{"formula": "CdCo4O8", "sg": "C2/m", "xc": "HSE06", "calculated band gap [eV]": 2.40}
{"formula": "Pd₁₂Au₃Ga", "sg": "P4/mmm", "xc": "r2SCAN", "atomic volume [Å³/atom]": 15.3}
{"formula": "LiNp4O12", "sg": "P-1", "xc": "r2SCAN", "m_e* [mₑ]": 2.90}
{"formula": "LaMg₃Ru", "sg": "P2₁/m", "xc": "r2SCAN", "absolute value of eQV_zz/h at the ruthenium nucleus [MHz]": 169, "highest Ru NQR frequency [MHz]": 50.3}
{"formula": "Na₃Y₃PuSe₈", "sg": "R-3m", "xc": "r2SCAN+rVV10", "atomic volume [Å³/atom]": 26.8}
{"formula": "Na₃Cu(CO₃)(PO₄)", "sg": "P2₁/m", "xc": "HSE06", "calculated E_g (direct) [eV]": 4.12}
{"formula": "CoMnO4", "sg": "P-1", "xc": "r2SCAN+U", "total magnetic moment per atom [Bohr magnetons per atom]": 0.00}
{"formula": "Mg(AsF6)2", "sg": "P-1", "xc": "r2SCAN+rVV10 shifted to the HSE06 gap", "n_∞": 1.44, "high-frequency relative permittivity": 2.07, "optical constant n at 589 nm": 1.45, "static electronic birefringence": 0.002, "birefringence at 589 nm": 0.001, "Abbe number": 100}
{"formula": "Ba2Lu2O5", "sg": "Ima2", "xc": "r2SCAN", "2p-projected electron count per O site in the occupied bands": 5.1, "centroid of the occupied O 2p PDOS (E_VBM = 0) [eV]": -2.06}
{"formula": "V₆O₇F₅", "sg": "P1", "xc": "r2SCAN+U", "T_C [K]": 181, "mean-field critical temperature [K]": 282, "Curie-Weiss temperature θ_CW [K]": 249, "total magnon bandwidth W_mag [meV]": 201, "spin wave stiffness D [meV Å²]": 111, "exchange stiffness coefficient [pJ/m]": 2.5}
{"formula": "Am2Ti2O5S2", "sg": "I4/mmm", "xc": "r2SCAN", "spin polarisation of the current [%]": 100}
{"formula": "CuZnPtO₄", "sg": "Imma", "xc": "r2SCAN+U", "modulus of the Cu atomic spin moment with SO coupling [Bohr magnetons]": 0.69}